Simulation summary

When an O vacancy with added H near the interface of Al2O3 on As-terminated GaAs(001) (1.8 Å into the amorphous Al2O3 from interface 1, the upper As-terminated (001) face of GaAs against Al2O3) is calculated with TASK (remark: one site in one model; shallow levels aren't counted), the stable charge across the gap of GaAs is -1 e.